HfZrZnGa (I-4m2, #119) | HSE06 | lowest optical phonon at the zone centre (negative if imaginary) 137.7 cm⁻¹